We ran r²SCAN on interstitial hydrogen in amorphous indium yttrium oxide (In:Y = 5:1) (net charge -1, hydroxide with In–O = 2.23 and 2.51 Å, Y–O = 2.40 Å, shortest noncovalent H···O distance 2.15 Å) (remark: a learned potential made the glass; this method's wavenumbers just missed their lab check) and found that its harmonic O-H stretch wavenumber is 3587 cm-1, its O-H bond length is 0.973 Å and its Bader charge of H is 0.58 e.